At the GGA-PBEsol level, Ta substituting for Co at the coincidence interface of Si-terminated CoSi2(111) with Ta-terminated WC-type TaN(0001) (one solute atom per 0.86 nm², matched at 7:12 surface cells, rotated by 10.9°, TaN strained by -2.2% and -2.2%) (remark: the same calculation in r2SCAN missed its lab check; an idealized interface, with no sites tried inside the TaN; the conductor would break within itself first) shows a Rice-Wang ΔW_sep per solute, solute retained on the cleaved CoSi2 surface (< 0 embrittling) of 0.85 eV.
At the rev-vdW-DF2 level, AlI3* → AlI2* + I* on an Al3Sc(111) slab (Al/Sc-terminated) with a preadsorbed Cp coverage of 3.0 nm⁻² (2.03 nm² cell) (remark: this method missed its lab check on clean surfaces' barriers; may include a further rebuilding of the surface; any barrier to entering the layer is left out) shows a transition-state energy relative to the gas-phase reactant of -0.61 eV.
According to r2SCAN+rVV10, Bi_2 on bare Ge(100)-p(2×2) featuring buckled surface dimers, no passivation (lowest form found, unreacted with the surface) (remark: this method missed its lab check; may include a change of the surface itself) has a −E_form per atom of the adsorbed cluster, relative to isolated adatoms (positive = stable) of 0.65 eV and a detachment energy of one atom to an isolated adatom of 1.29 eV.
At the HSE06 at r2SCAN's lattice level, the Cl-P pair (Cl_Te–P_Te) in CdTe (charge 0, Cs symmetry) shows a mean bond length d_P–Cd from the defect P to its 4 nearest Cd atoms (64-atom host supercell, 1×1×1 k-mesh) of 2.511 Å and a mean bond length d_Cl–Cd from the defect Cl to its 3 nearest Cd atoms (64-atom host supercell, 1×1×1 k-mesh) of 2.795 Å.
According to HSE06-D3//r2SCAN+rVV10, BF3 on bare beta-Si3N4(0001) (coverage 0.67 per nm², intact) (remark: not checked against measurements; the surface is metastable, as it has a lower form; at best metastable, as a reacted form is lower in r2SCAN+rVV10) has an Ead (negative values indicate attraction to the surface) of -0.38 eV.
According to dielectric-dependent range-separated hybrid r2SCAN, isolated Ni adatom on an unsupported 1T-PtS2 monolayer (remark: at one charge the adatom has sunk in, nearly as a split interstitial; the same atoms are lower as another defect; such values missed their lab check) has a (0/1−) thermodynamic transition level above the valence band edge of 2.26 eV, a (0/1−) thermodynamic transition level below the conduction band edge of 0.90 eV and a (0/-1) transition level referenced to vacuum of -5.00 eV.
At the r²SCAN level, a Mo atom occupying a Ga lattice site (Mo_Ga) in GaAl3P4 (P-43m) (an ordered alloy) shows a minimum Mo–P interatomic distance in charge state +1 of 2.40 Å, a Mo off-site displacement, q = +1 of 0.01 Å, a minimum Mo–P interatomic distance in charge state -1 of 2.37 Å and a Mo off-site displacement, q = -1 of 0.00 Å.
According to rev-vdW-DF2 on r2SCAN+rVV10 geometries, one F atom on free-standing monolayer 1H-WSe2 with one Se vacancy in the upper face (remark: r2SCAN+rVV10 missed the one such barrier measured; bonds of the sheet break open; the atom probably desorbs more easily than it passes; partly strain, at r2SCAN+rVV10's lattice constant) has a penetration barrier from the landing site, approaching from above of 4.74 eV and a barrier for passage through the layer for an atom arriving from below, measured from where it lands of 2.47 eV.
At the r2SCAN on r2SCAN+rVV10 geometries level, an F atom (bonded to C) of intact adsorbed CF2 on Mo(110), with half a layer of O in threefold hollows (2×1) (coverage 0.89 per nm²) shows a ground-state q_Bader(F) of -0.66 e, a final-state Bader charge of F, including the core-hole charge of 0.03 e and an adsorbate Bader electron gain in the core-hole state (overstates charge transfer) of 0.66.
At the ωB97M-V/SMD//B3LYP-D4 level, HF2⁻ attack on a WO2(OH)-OWO2OH cluster representing WO3 with W–O bond rupture in aqueous medium (3 further explicit waters, etchant at 1 mol/L, a path on which the metal first binds the new group) (remark: this method missed its lab check; the metal has fewer neighbors than in many solids, so may react far more easily than its film; the metal may hold too few waters; ωB97M-V's barriers on metals are below measured ones; forms with a further bridge, which can be much lower, were left out) shows a gas-phase electronic component of the free-energy barrier at 25 °C of 61.5 kJ mol⁻¹, an implicit-solvent correction to the activation free energy at 25 °C of 1.0 kJ mol⁻¹, a ZPE part of the Gibbs barrier (25 °C) of -6.7 kJ mol⁻¹, a thermal enthalpy term ΔH‡_therm of the Gibbs energy of activation at 25 °C of 0.0 kJ mol⁻¹ and an entropic barrier −TΔS‡ at 25 °C of -3.1 kJ mol⁻¹.
At the RPBE at r2SCAN's lattice level, the vacancy-H pair (V_Sb–H_i) in GaSb (charge +2, C3v symmetry) shows a H–Ga bond length at the defect (64-site supercell, single k-point) of 1.607 Å.
At the r2SCAN+rVV10 level, a freestanding HfO2 membrane with (011) faces and 3 cation layers, derived from the centrosymmetric Pbcn polymorph (indexed on a 4.9 × 5.7 × 5.2 Å cell, bare) (remark: not checked against measurements; it may have no barrier to the lower form; only metastable) shows an average Bader charge on the cations of cation plane 1, counting from the surface of higher vacuum energy of 2.54 e, an average Bader charge on the cations of cation plane 2, counting from the surface of higher vacuum energy of 2.60 e and an average Bader charge on the cations of cation plane 3, counting from the surface of higher vacuum energy of 2.50 e.
At the optB86b-vdW on r2SCAN geometries level, vacancy-assisted diffusion of substitutional Au on N sites in TiTaN2 (I4_1/amd) (an ordered alloy) (remark: the same calculation in r2SCAN missed its lab check) shows an activation energy of diffusion at a fixed vacancy concentration of 2.32 eV.
At the PBEsol on HSE06 geometries level, Ca on Al's site next to Zr on Al's site in wurtzite AlN (P63mc) (charge +1, spin 1/2, about C1 symmetry) shows an integrated spin density summed over all Al sites of 0.02 electrons, an integrated spin density summed over all Ca sites of 0.05 electrons, an integrated spin density summed over all N sites of 0.94 electrons and an integrated spin density summed over all Zr sites of 0.00 electrons.
According to G0W0@ωB97X-D3(BJ)//ωB97X-D3(BJ), gaseous AlBr2I (name: dibromoiodoaluminium) has an electron binding energy of occupied level 1, numbered downward from the highest with degenerate levels taken together of 10.3 eV.
According to r²SCAN, interstitially incorporated Co in amorphous Y2O3 (charge +1, mean over cells) (remark: a learned potential made the glass) has an atoms-in-molecules charge of Co at the migration TS of 0.65 e, a M_tot at the migration TS of 2 Bohr magnetons, a closest-atom distance from Co in the transition-state configuration for migration of 1.85 Å and a glass strain energy at the top of the migration barrier of 2.05 eV.
According to PBE0-D3(BJ)//ωB97X-D3(BJ), the abstraction reaction Nb(CH3)3Cl2 + Cl → Nb(CH2)(CH3)2Cl2 + HCl in the gas phase (remark: the same calculation in ωB97M-V missed its lab check on activation energies; the saddle lies below the separated products) has an enthalpy of activation at 298 K (doublet pathway, from separated reactants) of -35.8 kJ mol⁻¹.
At the r²SCAN level, a Ga atom (bonded to 4 O; 2.50 Å from the defect) at an O vacancy holding two H (charge +2; as one H on metal and a hydroxyl; the missing O was bonded to 1 In and 2 Ga; nearest metals Ga at 1.8 Å, In at 2.2 Å, Ga at 2.5 Å, Ga at 3.4 Å and Ga at 3.8 Å) in amorphous indium gallium zinc oxide with an atomic ratio of In:Ga:Zn = 2:3:1 (remark: not checked against measurements; a learned potential made the glass; without the cell's charged background, about 0.2 eV higher per unit of positive charge; with the core hole its sign may differ) shows an initial-state contribution to the Ga 1s binding energy shift from the average over Ga atoms in the defect-free film of 0.00 eV and an initial-state contribution to the Ga 1s binding energy shift, referenced to the same atom with no defect present of 0.22 eV.
At the HSE level, the La-vacancy pair (La_Zr–V_O) in zircon-type ZrSiO4 (charge 0, spin 1/2, about Cs symmetry, nucleus: Zr with 7 O at 2.06 to 2.26 Å, 3.17 Å from the atom with the most spin) (remark: this charge is never the stable one) shows a quadrupolar coupling constant of ⁹¹Zr of -46.2 MHz, an asymmetry parameter η of 0.14, a Voronoi atomic spin population ρ of 0.048 electrons, a s-orbital spin population in the atom's PAW sphere of 0.001 electrons, a Np↑ − Np↓ in the atom's PAW sphere of 0.001 electrons and a d-orbital spin population in the atom's PAW sphere of 0.016 electrons.
At the ωB97M-V/SMD//B3LYP-D4 level, the scission of the Si-N bond of Si(NH2)2(OH)-NHSiH3 (a Si3N4 model cluster) by OH⁻ in aqueous solution (6 further explicit waters, etchant at 1 mol/L, associative path) (remark: this method missed its lab check) shows a reactant-complex free energy at 25 °C, referenced to the free reactants of -4.6 kJ mol⁻¹, a Gibbs free energy of the first transition state (Si-O bond formation and H transfer) relative to the separated reactants at 25 °C of 48.9 kJ mol⁻¹, a Gibbs energy change from the separated reactants to the first intermediate (adduct) at 25 °C of 13.2 kJ mol⁻¹, a Gibbs free energy of the second transition state (H transfer) relative to the separated reactants at 25 °C of 37.2 kJ mol⁻¹, a Gibbs free energy change from the separated reactants to the second intermediate, an adduct, at 25 °C of 1.4 kJ mol⁻¹ and a ΔG(INT3, adduct) vs. separated reactants at 25 °C of -8.0 kJ mol⁻¹.
At the LAK on r2SCAN geometries level, Mn-doped InAs (F-43m, 5.6×10²⁰ cm⁻³, 3.12% of In sites substituted) (periodic array of neutral dopants, at the undoped r2SCAN+rVV10 lattice, no spin-orbit coupling) (remark: the same calculation in HSE06 missed its lab check) shows an optical band gap widening of 0.149 eV, a m*_opt (holes) of 0.529 mₑ and a bare free-carrier plasmon energy of 1.20 eV.
According to r2SCAN on HSE06 geometries, the N-Zr pair (N_O–Zr_Si) in low quartz (SiO2) (charge +2, spin 1/2, about C1 symmetry, nucleus: O with 1 N at 1.32 Å, 1 Si at 1.74 Å and 1 Zr at 2.89 Å, 1.32 Å from the atom with the most spin) has a nuclear quadrupole coupling constant of ¹⁷O of -12.8 MHz and a Voronoi atomic spin population ρ of 0.280 electrons.
At the r2SCAN+rVV10 level, one F atom on free-standing graphene with a divacancy whose 4 rim atoms are replaced by N (remark: r2SCAN+rVV10 missed the one such barrier measured) shows a saddle-point energy for passage through the sheet relative to the isolated atom of 0.35 eV, an energy relative to ½ F2 at the transition state for passing through of 1.19 eV and a transmission transition-state energy referenced to the adsorbed atom on the undefected layer of 1.86 eV.
At the PBEsol on HSE06 geometries level, the B-N pair (B_Si–N_O) in HfSiO4 (I4_1/amd) (charge +3, spin 1/2, about C1 symmetry, nucleus: Hf with 8 O at 2.00 to 2.43 Å, 3.32 Å from the atom with the most spin) (remark: the isotropic part lacks core polarization) shows an isotropic hyperfine coupling constant of ¹⁷⁷Hf of 25.7 MHz and an axial part (A∥ − A_iso)/2 of the ¹⁷⁷Hf hyperfine tensor of 3.34 MHz.
At the RPBE on r2SCAN geometries level, interstitial Nb in HfN (Fm-3m) (remark: not checked against measurements) shows a heat of solution of Nb from bulk niobium of 10.61 eV.
According to LAK on r2SCAN geometries, Mn-doped GaN (P63mc, 2.78% of Ga sites substituted, 1.2×10²¹ cm⁻³) (periodic array of neutral dopants, at the undoped r2SCAN lattice, site symmetry 3m, no spin-orbit coupling) (remark: not checked against measurements) has a host-core-aligned shift of the valence band maximum (VBM) with doping of -0.079 eV, a retained spectral weight at the valence band maximum (VBM) of 81 %, a fraction of the valence band edge state on manganese of 1.5 %, an Ev(minority spin) − Ev(majority spin) of 0.048 eV, a shift of the conduction band minimum on doping, referenced to the host atomic cores of 0.052 eV and a band-unfolding weight of the CBM state of 99 %.
According to LDA, ZB GaN containing 8.33% beryllium and 8.33% titanium (cation basis) (stress-free, one quasi-random Ga40Be4Ti4N48 cell) (remark: not checked against measurements) has an E − Ewz of -0.6 meV per formula unit.
According to ωB97M-V/SMD//B3LYP-D4, Si–N bond cleavage by H3PO4 together with H3O⁺ in the silicon nitride cluster model Si(NH2)F2-NHSiH3 in aqueous solution (3 further explicit waters, etchant at 1 mol/L, its parts already together, associative path) (remark: this method missed its lab check; the vibrations don't confirm a saddle) has a relative electronic energy of TS1 (Si–O bond forming, separated reactants = 0) of -48.7 kJ mol⁻¹.
At the transition-state theory on r2SCAN+rVV10 level, the reaction As-Se + NH3 → As-NH2 + H-Se of one molecule with one As-Se bond in glassy As2Se3 (at one 2.41 Å bond picked as typical, with the attacked As bonded to 3 Se, and the leaving Se to 2 As at an angle of 94° to the bond) (remark: not checked against measurements; a learned potential made the glass; other bonds change too; may be several orders of magnitude too high; a higher saddle may lie on the way; no tunnelling or back reaction) shows a common logarithm of the rate per bond in s⁻¹ at sorption equilibrium with 1 bar of gas at 25 °C of -17.8.
According to LDA, monoclinic (P21/c) ZrO2 with Y on 6.25% of the cation sites and Mo on 3.12% of the cation sites (stress-free, one quasi-random Zr29Y2MoO64 cell) has a mean static k value at fixed strain of 20.2, a smallest principal component of the clamped static dielectric tensor of 16.2, an intermediate principal low-frequency dielectric constant at constant strain, ionic plus electronic of 21.1 and a largest eigenvalue of the static dielectric tensor at fixed strain of 23.2.
At the r2SCAN+rVV10 level, a substrate-free alpha-Ga2O3 film (R-3c corundum) with (10-10) orientation and 10 layers of cations (indexed on a 5.0 × 5.0 × 13.4 Å cell, with 3 HF taken up on each face per 67 Å² cell) (remark: not checked against measurements) shows a cation layer 1 effective coordination number (layers numbered from the surface, mean of top and bottom) of 4.7, a cation layer 2 effective coordination number (layers numbered from the surface, mean of top and bottom) of 5.4, a cation layer 3 effective coordination number (layers numbered from the surface, mean of top and bottom) of 5.5, a cation layer 4 effective coordination number (layers numbered from the surface, mean of top and bottom) of 5.7 and a cation layer 5 effective coordination number (layers numbered from the surface, mean of top and bottom) of 5.7.
At the rev-vdW-DF2 level, an antiparallel bilayer of GaSe-type AlS in AbbA CbbC stacking (sites lettered from the bottom, anions in capitals) (remark: not checked against measurements) shows an energy referenced to the AbbA BaaB stacking configuration of 1.49 meV per unit cell, an interlayer distance between facing atomic planes of 3.167 Å, an in-plane rigid-layer mode frequency of 20.0 cm^-1 and an interlayer breathing mode of rigid layers of 39.6 cm^-1.